Ba1 Co1 P2 Ru1 (I-4m2) by isotropic Eliashberg theory in r2SCAN => superconducting temperature by isotropic Eliashberg theory 0.0 K
Hf4ON (P21/c) by isotropic Eliashberg theory in r2SCAN => superconducting temperature by isotropic Eliashberg theory 0.4 K
C2 N3 Sc8 (C2/m) by isotropic Eliashberg theory in PBEsol => superconducting temperature by isotropic Eliashberg theory 0.0 K
ordered Zr4.5Ti0.5In (Pmmm) by isotropic Eliashberg theory in PBEsol => superconducting temperature by isotropic Eliashberg theory 5.4 K